Simulation summary

crystal; space group; method; result
C14H18Br2N2; P1; r2SCAN+rVV10; "electron effective mass m_e* at 4° from a 1.3 m_0; electron effective mass at 8° from the normal to the ac plane 5.3 m_0; effective mass of electrons at an angle of 4° to the normal of the ab plane 44 m_0"
Rb₃Na(BO₃)₂; P-3m1, no. 164; DFT-HSE06; highest O on-site moment magnitude within atom-centered spheres 0.23 μ_B
Y₂PtZn; P2₁/m, no. 11; DFT-r2SCAN; calculated band gap 0.0 eV
ordered La₂Mg₀.₅Zn₀.₅; P4/mmm, no. 123; DFT-r2SCAN; "interband contribution to ε_2 at 0.5 eV 69; interband contribution to ε_2 at 0.75 eV 49; interband contribution to ε_2 at 1 eV 39; interband contribution to ε_2 at 1.25 eV 31; interband contribution to ε_2 at 1.5 eV 29; interband contribution to ε_2 at 2 eV 24"
Sr₂TaN₃; Cmcm, no. 63; DFT-r2SCAN; "average QTAIM charge of Sr 1.47 e; average QTAIM charge of Ta 2.40 e; average QTAIM charge of N -1.78 e"
C₇H₄IN; P2₁/c, no. 14; r2SCAN+rVV10; "average volume of carbon atoms by Bader partitioning 10.9 Å³; average volume of hydrogen atoms by Bader partitioning 6.5 Å³; average volume of nitrogen atoms by Bader partitioning 22.9 Å³; average volume of iodine atoms by Bader partitioning 43.5 Å³"
Mn2Zr3Se8; C2/m; r2SCAN+rVV10; V/N 24 Å^3/atom
La₄Ni₃Pt; Pmm2, no. 25; DFT-r2SCAN; "n(La 5d) per atom summed over filled states 2.3; centroid of the occupied La 5d PDOS (E_F = 0) -2.12 eV; n(La 4f) per atom summed over filled states 0.2; centroid of the occupied La 4f PDOS (E_F = 0) -1.76 eV; n(Ni 3d) per atom summed over filled states 8.9; centroid of the occupied Ni 3d PDOS (E_F = 0) -1.73 eV"